DFT results

Compound; Space group; Case; Theory; Remark; Result
Mn3Fe2Si3; P63/mcm; -; r2SCAN, for the best-conducting or the mean polarisation; above a zero of ε1 at 1.06 eV that is too damped to count; lowest plasmon energy for the most conductive or the average polarisation 20.12 eV
InMoO3; P-1, no. 2; (101) facet; DFT (r2SCAN); -; surface formation energy 0.49 J/m²
Cr3Ta8O24; Pmm2; -; r2SCAN+U; -; "phonon mean free path at 50% cumulative lattice thermal conductivity at 300 K (BTE, r2SCAN+U) 51.8 nm; four-phonon contribution to the total scattering rate of heat-carrying phonons at 300 K (BTE, r2SCAN+U) 7.3 %"
Cu2ZnSiSe2S2; C2, no. 5; -; hybrid DFT (HSE06); -; theoretical energy band gap 2.46 eV
HgIn2S4 thiospinel; -; -; Slack's formula on r2SCAN's elastic constants; -; Slack-model lattice thermal conductivity κ_L at 300 K 1.0 W m⁻¹ K⁻¹
HfTa3C2; P3m1, no. 156; -; G0W0@r2SCAN; -; "excited-electron lifetime at 2 eV from one-shot GW 9.9 fs; electron inelastic mean free path λ at 2 eV in the G0W0 approximation 5.4 nm; electron inelastic mean free path λ at 5 eV in the G0W0 approximation 0.83 nm; G0W0 quasiparticle lifetime of holes 2 eV below the Fermi level 4.1 fs; hole IMFP at 2 eV (G0W0) 1.0 nm"
Ho2Ir2Si; C2/c, no. 15; -; DFT (r2SCAN); 4f moments left out; total magnetic moment per atom 0.00 μ_B/atom
Mg2BPN4; Pmn21; -; hybrid DFT (HSE06); -; theoretical energy band gap 4.73 eV
ordered Mg0.2Zn0.8Te; I-4, no. 82; temperature: 300; r2SCAN+rVV10; -; "maximum directional lattice thermal conductivity at 300 K from the Boltzmann transport equation with r2SCAN 14.91 W m⁻¹ K⁻¹; isotope-pure κ_ph at T = 300 K, averaged over directions (BTE, r2SCAN) 15.06 W m⁻¹ K⁻¹; four-phonon (4ph) share of scattering among the phonons responsible for heat transport at 300 K from the Peierls–Boltzmann equation in r2SCAN 20.2 %; phonon mean free path at which the normalized cumulative κ_L reaches 0.5 (BTE with r2SCAN, T = 300 K) 499.0 nm; lattice thermal conductivity along the a axis at 300 K from the Boltzmann transport equation with r2SCAN 14.91 W m⁻¹ K⁻¹; BTE-calculated b-direction phonon thermal conductivity κ_ph at 300 K in r2SCAN 14.91 W m⁻¹ K⁻¹"
chalcopyrite CuAlS2; I-42d, no. 122; -; Boltzmann equation in r2SCAN; -; "wave-like tunneling fraction of the lattice thermal conductivity at 300 K from the Boltzmann transport equation with r2SCAN 1.82 %; κ_L anisotropy (max/min) at 300 K from the r²SCAN phonon BTE 1.03; κ_lat along the lowest-conductivity axis (T = 300 K, BTE, r²SCAN) 6.87 W m⁻¹ K⁻¹; r2SCAN Boltzmann-equation mean phonon linewidth relative to frequency at 300 K 2.39 %; average κ_L at 300 K (BTE, r2SCAN) 7.01 W m⁻¹ K⁻¹; direction-averaged κ_L (r2SCAN, 300 K, 20 nm grains) 1.32 W m⁻¹ K⁻¹"
hexagonal GdInO3; -; -; hybrid DFT (HSE06); -; theoretical energy band gap 3.44 eV
LiMgGaF6; P42nm; -; r2SCAN0; -; ΔE_f -3.40 eV per atom
CsCl-type HfCo; -; (210) facet; DFT (r2SCAN); -; WF 3.91 eV
SrY2Se4; Pnma, no. 62; -; DFT (r2SCAN); -; maximum directional lattice thermal conductivity at 300 K from the Boltzmann transport equation with r2SCAN 2.91 W m⁻¹ K⁻¹
Y3AlO6; R-3, no. 148; -; hybrid DFT (HSE06); -; total magnetic moment per atom 0.00 μ_B/atom
ordered Hg0.25Cd0.75Te; P-43m, no. 215; -; derived from AMSET without the carriers' screening of phonons (r2SCAN's bands fitted to HSE06's, with spin-orbit coupling), and from the phonons' Boltzmann equation (r2SCAN+rVV10); -; ZT_max (p-type, T = 600 K, κ_ph scaled from 300 K) 0.72